First-principles data

1. O-site N dopant in amorphous InGaZnO (In/Ga/Zn = 4/2/3), averaged over sites: HSE06 (relaxed in HSE06) (remark: a learned potential made the glass; not checked against measurements, and a related check on crystals missed) effective U parameter (correlation energy) 0.01 eV
2. Si vacancy near the interface of SiO2 on 4H-SiC(11-20), on the 4H-SiC side, 2.2 Å from interface 2, site with 4 C nearest neighbors: HISS (remark: one site in one model; the defect moves or rebonds away from this site; includes a wider rearrangement of the stack; the same calculation in HSE06 missed its lab check) effective U for charge state +1 1.62 eV, effective U for charge state 0 -0.60 eV, effective U for charge state -1 1.35 eV